Simulation summary

Compound & Space group & Theory & Volume [Å³ per atom] \\
\hline
IrRhP & Fm-3m & DFT-r2SCAN & 14.1 \\